DFT results

- Mn$_{2}$CoIn (space group F$\bar{4}$3m), cadmium-for-indium substitution, 1/8 substitution: GGA-PBEsol (remark: doubtful) length of lattice vector a 5.963 Å, average bond length at the dopant site (8 nearest neighbors) 2.581 Å, lattice volume change on a per-atom basis 0.165 %
- Pd$_{3}$Se$_{4}$ (space group R$\bar{3}$m), neutral selenium antisite on the palladium site (next to 6 Se), Pd-rich limit, 28-atom supercell: r2SCAN meta-GGA (remark: doubtful: it includes the strain energy of another functional's geometry) formation energy E$_{f}$ 2.40 eV
- LaRuGe (space group P4/nmm), (100) surface, 4.3 Å film: r2SCAN+SOC DOS within ~0.2 eV of E$_{F}$ 0.976 states/eV per atom
- La$_{2}$Pd$_{4}$Ge$_{3}$As (space group P4mm), neutral germanium vacancy (site 3 of 3), simulation box of 30 atoms: r2SCAN meta-GGA average outward movement of the atoms coordinating the defect site -0.025 Å, maximum host-atom displacement 0.170 Å
- Nb$_{6}$WRh (space group Pm$\bar{3}$), manganese-for-tungsten substitution, 1/4 substitution: GGA-PBEsol ΔE$_{sub}$ -0.22 eV
- BaIrAlO$_{6}$ (space group P312): r2SCAN+D3(BJ) enthalpy of formation -1.94 eV atom⁻¹
- Ta3Cr (space group P4/mmm): GGA-PBEsol bulk modulus B$_{0}$ 217 GPa
- Au$_{5}$Cu$_{3}$ (space group P4/mmm), silver-for-copper substitution (site 1 of 2), Ag doping level: 8.33%: DFT-LDA DOS within ~0.4 eV of E$_{F}$ 0.292 states/eV per atom
- CaMnF6 (space group C2/m), (100) surface, 11.7 Å film: HSE06 hybrid DFT ionization potential 10.56 eV
- ordered Cd$_{0.8}$Zn$_{0.2}$S$_{0.2}$Te$_{0.8}$ (space group Cm), neutral zinc antisite on the cadmium site (site 2 of 4), 30-atom host supercell, chemical potentials taken from the elemental phases: vdW-DF-cx (remark: doubtful: it includes the strain energy of another functional's geometry) formation energy E$_{f}$ 0.00 eV
- ordered BaMnAl$_{0.5}$In$_{2.5}$ (space group I4/mmm): PET-OMat-S (machine-learned potential) (remark: not the ground state) bulk modulus B$_{0}$ 49 GPa
- ordered CaIrGe$_{0.5}$Si$_{0.5}$ (space group P4mm), neutral germanium vacancy, simulation box of 24 atoms: GGA-PBEsol DOS within ~0.4 eV of E$_{F}$ 0.517 states/eV per atom